Simulation summary

Task: estimate the rev-vdW-DF2//r2SCAN+rVV10 result for the reaction C-H* + RuO4 → C-(RuO4·H)* at a full inhibitor layer of (dimethylamino)dimethyl(octyl)silane (bound by SiMe2(nOct)(NMe2) + H* → SiC10H23* + C2H7N; 0.7 per nm²) on methylated amorphous SiO2 with 2.8 Si-CH3/nm² and 1.4 OH/nm² (model of SiOCH) (1.45 nm² supercell) (remark: not checked against measurements; one patch of a glass that a learned potential made; the slab may have a lower form).
Answer: final-state energy with products adsorbed, relative to reactants at infinite separation -0.64 eV

Task: estimate the RPBE//rev-vdW-DF2 result for HF* + O* → OH* + F* on Rh(111) (remark: not checked against measurements).
Answer: reaction energy for separately adsorbed reactants and products 0.43 eV

Task: estimate the optB88-vdW//rev-vdW-DF2 result for the reaction MoOF4* + Zn* → MoOF3* + ZnF* on Mo(110) (remark: this method puts whole depositions too far uphill).
Answer: reaction energy for separately adsorbed reactants and products -0.29 eV

Q: What does rev-vdW-DF2 give for the conversion of Rh(cyclo[CCHCHCHCH])* to Rh* and cyclo[CCHCHCHCH]* on RhAl(110) with both Al and Rh in the terminating layer (remark: this method puts whole depositions too far uphill)?
A: The reaction energy for separately adsorbed reactants and products is 0.59 eV.